[rSCAN] Cs₂GeAs₂ in Ibam, Ba-on-Cs substitution, 12.5% Ba: net magnetic moment of the simulation cell (spin only) = 0.999 Bohr magnetons, largest local magnetic moment (spin contribution) = 0.062 Bohr magnetons
[HSE] Nb4Co5Sb5 in I-4, Ti substituting for Nb, 1 in 8 (remark: doubtful: the k-mesh, or the interpolation on it, may be too coarse): calculated maximum bandgap in the neighbourhood of the Fermi energy = 1.372 eV
[v2-sregTM] Ca₂ZnNSb in P4/mmm, neutral Zn-on-Ca antisite defect, 30-atom cell: density of electronic states g(E) within roughly 0.4 eV on either side of the Fermi level = 0.126 states/eV per atom
[r2SCAN+D3(BJ)] Nb2Se3Te in P-6m2, neutral Te vacancy, 36-atom cell, from the pure elements: defect formation enthalpy ΔHf = 0.96 eV
[HSE] SrTl in Pm-3m, (110) surface, 14.2 Å film (remark: doubtful: it includes the strain energy of another functional's geometry): γ_surf = 0.53 J/m2
[DFT-LDA] ordered Hf₀.₇₅Zr₀.₂₅N in P6̄m2: density of electronic states g(E) within roughly 0.4 eV on either side of the Fermi level = 0.253 states/eV per atom
[PET-OMat-S (machine-learned potential)] Sc₄Ru₂NiGa in R3̄m, neutral Sc-on-Ni antisite defect, 32-atom cell, from the pure elements: defect formation enthalpy ΔHf = 1.70 eV
[r2SCAN+SOC] Zr₅Te₄ in I4/m: density of electronic states g(E) within roughly 0.4 eV on either side of the Fermi level = 0.632 states/eV per atom
[r²SCAN] YCuSnS₃ in Ama2, Co-on-Cu substitution, 1 in 6: net magnetic moment of the simulation cell (spin only) = 2 Bohr magnetons, largest local magnetic moment (spin contribution) = 1.798 Bohr magnetons
[HSE] Ta₆Nb₅ in C2/m, neutral Nb vacancy (next to 3 Nb and 5 Ta), 33-atom cell: density of electronic states g(E) within roughly 0.4 eV on either side of the Fermi level = 1.069 states/eV per atom
[PBEsol+DMFT] (0001) MgFe₆Ge₄ surface in R3̄m, 13.0 Å film: largest local d moment surviving at long times in the paramagnet = 1.950 Bohr magnetons, maximum instantaneous local moment of a d shell = 2.434 Bohr magnetons, m*/m_band = 4.333
[GGA-PBEsol] InGa₆P₂As₅ in Imm2, neutral As vacancy (site 1 of 5), 28-atom cell, from the pure elements: defect formation enthalpy ΔHf = 2.35 eV
[r2SCAN+D3(BJ)] ordered PtSe₁.₄Te₀.₆ in P3m1, neutral Pt vacancy (site 2 of 5), 45-atom cell: density of electronic states g(E) within roughly 0.4 eV on either side of the Fermi level = 0.277 states/eV per atom
[BEEF-vdW] HgZn₂S₃ in Fdd2: CBM effective mass = 0.13 m_0
[r2SCAN+rVV10] Pb₂CoTeO₆ in C2/m, Ga-on-Co substitution, 1 in 4: substitution energy E_sub = -0.61 eV
[r²SCAN] (101̄1) calcium nitride surface in P3̄m1, 17.8 Å film: calculated VBM–CBM gap = 1.19 eV [measured: bulk Ca3N2 (α, anti-bixbyite, Ia-3): band gap 1.55 eV]